First-principles data

clean monoclinic HfO2(001) surface, surface Hf atom (bonded to 6 O, and to Cl of the adsorbate; 1.1 Å below the adsorbate-free surface's top heavy atom; one of 2 alike) beside intact adsorbed Si2Cl6, adsorption density 0.95 nm⁻²; r²SCAN ΔSCF on r²SCAN+rVV10 geometries (remark: its lab check passed, but had no case like this; the surface is metastable, as it has a lower form; its calibration, in a metal, may not carry over; at best metastable, as a reacted form is lower; less sure for a transition metal in a compound); Hf 4f7/2 core ionization energy (relative to the vacuum level of the surface with no adsorbate, calibrated using one experimental peak) 22.34 eV